Simulation summary

Compound	Space group	System	Method	Remark	Energy of formation [eV]
monoclinic AlSCl	P2$_{1}$/m, #11	neutral antisite S on the Cl sublattice, 48-atom cell, chemical potentials of the pure elements	PET-OMat-S+D3(BJ) (machine-learned potential)	-	3.0
triclinic Pb$_{7}$SSe$_{2}$Te$_{4}$	P1, #1	neutral Pb monovacancy (site 1 of 7), 28-atom cell, chemical potentials of the pure elements	HSE06	doubtful: it includes the strain energy of another functional's geometry	2.1
orthorhombic In$_{4}$CuAg	Cccm, #66	neutral antisite In on the Ag sublattice, 36-atom cell, chemical potentials of the pure elements	r2SCAN+SOC	doubtful	0.6
cubic uranium arsenide (UAs)	Pm$\bar{3}$m, #221	neutral As monovacancy, arsenic-rich, 32 atoms/cell	PET-OMat-S (machine-learned potential)	-	2.7
rhombohedral ZnRh$_{4}$Hf$_{2}$Mg	R$\bar{3}$m, #166	neutral Rh monovacancy (next to 4 Hf, 1 Mg and 3 Zn), 32-atom cell, chemical potentials of the pure elements	PBEsol	-	2.5
hexagonal Pt$_{3}$Np	P6$_{3}$/mmc, #194	neutral Np monovacancy (site 1 of 2), neptunium-rich, 32 atoms/cell	MACE-MPA-0 (machine-learned potential)	-	3.6
monoclinic Zn$_{8}$Cu$_{4}$Ag	C2/m, #12	neutral H interstitial, 26-atom cell, chemical potentials of the pure elements	r2SCAN	-	0.8
Mg14GaSn	P-6m2	neutral N interstitial, 32-atom cell, from the pure elements	PBEsol	-	-1.5
SrAg4In8	C2/m	neutral In vacancy (14-fold site), 26-atom cell, from the pure elements	MS0	doubtful: it includes the strain energy of another functional's geometry	0.5
cubic Sc$_{3}$MgO	Pm$\bar{3}$m, #221	neutral O monovacancy, 40-atom cell, chemical potentials of the pure elements	PBEsol	-	6.9
hexagonal ZrScSi	P$\bar{6}$2m, #189	neutral Zr monovacancy, 27-atom cell, chemical potentials of the pure elements	HSE06	doubtful: it includes the strain energy of another functional's geometry	2.9
YGaAl6N8	P-42m	neutral Al vacancy (site 1 of 3), 32-atom cell, from the pure elements	MACE-MPA-0 (machine-learned potential)	doubtful: the cell, or its vacuum, may be too small for this result	6.6